{"compound": "Al3NbPd2", "space_group": "P4/mmm, no. 123", "method": "DFT-PBEsol", "lowest optical phonon at the zone centre (negative if imaginary) [cm⁻¹]": 88.10}
{"compound": "CoV7", "space_group": "Im-3m, no. 229", "system": "vanadium-site Ti (next to 8 V), site fraction 1/28", "method": "PET-OMat-S (machine-learned potential)", "substitution energy [eV]": 0.4}